We ran ωB97X-D3(BJ) on the gas-phase ligand exchange Ir(acac)(CO)2 + Al(CH3)2Cl → IrCl(CO)2 + Al(acac)(CH3)2 (acac: acetylacetonate) and found that its Ir–O bond distance (reacting bond, first reactant) is 2.04 Å, its Mayer bond order of the first reactant's reacting iridium–oxygen bond is 0.94, its net charge on the Ir atom in reactant 1 by Hirshfeld partitioning is 0.09 e, its reacting Al-Cl bond distance in reactant 2 is 2.11 Å, its Mayer's bond order for the reacting aluminum-chlorine bond in the second-listed reactant is 1.14 and its Al Hirshfeld charge (reactant 2) is 0.58 e.
We ran DD-PBE0 on HSE06 geometries on tantalum at the hafnium position in baddeleyite-type HfO₂ (charge -1, spin 1, about C1 symmetry, nucleus: O with 3 Hf at 2.13 to 2.23 Å and 1 Ta at 2.21 Å, 2.21 Å from the atom with the most spin) and found that its ¹⁷O A_iso is 1.83 MHz, its A_dip(¹⁷O) (A∥ = A_iso + 2A_dip) is -2.10 MHz, its ¹⁷O quadrupolar coupling constant CQ is -0.99 MHz and its ∫(ρ↑ − ρ↓) dV over the atom's Voronoi cell is 0.079 electrons.
We ran ωB97X-D3(BJ) on gaseous CaF (name: calcium monofluoride) and found that its zero point energy (ZPE) is 0.036 eV and its harmonic wavenumber (ωe) is 583 cm-1.
We ran PBE0-D3(BJ) on gaseous TiI and found that its r(Ti-I) between the central atom and the ligand is 2.622 Å, its q_IAO of the central Ti is 0.52 e and its Bader charge of the central Ti atom is 0.67 e.